Within HSE06 hybrid DFT, Cs2KMoF6 (#225) is found to have a largest spin moment on one atom of 1.994 μB.
CuFe2IO6 (R3) was studied in LDA+U, where its largest spin moment on one atom equals 4.086 μB.
ZnZrIrNi (#216) (at the lattice parameters of MgZrIrNi) was studied in DFT (PBEsol) (remark: doubtful), where its largest spin moment on one atom equals 0.000 μB.
Nd3BaN (Pm-3m) was studied in HISS, where its largest spin moment on one atom equals 3.105 μB.